A complex of a substitutional N impurity at the O site and a substitutional Mg impurity at the Zr site (N_O–Mg_Zr) in baddeleyite (ZrO2) (charge state +2, 3-fold coordinated O site, C1 symmetry) was studied in RPBE at r2SCAN's lattice, where its length of the shortest N–O bond at the defect center equals 1.325 Å.
A complex of a substitutional N impurity at the O site and a substitutional Al impurity at the La site (N_O–Al_La) in A-type La2O3 (charge state +2, 4-fold coordinated O site, C1 symmetry) was studied in PBEsol at r2SCAN's lattice, where its d(N–O) at the defect equals 1.371 Å and its mean separation of the defect's aluminum atom from 3 neighbouring oxygen atoms equals 1.800 Å.